First-principles data

Calculations on N₂H₄* → NH₂NH* + H* on Rh(111) precovered with 1.3 hfac nm⁻² (1.57 nm² cell, hfac: hexafluoroacetylacetonate) with rev-vdW-DF2 (remark: this method missed its lab check on clean surfaces' barriers; the clean surface's cell may differ in width) yield a transition-state energy relative to that on the clean surface, both referenced to the gas phase of -0.35 eV.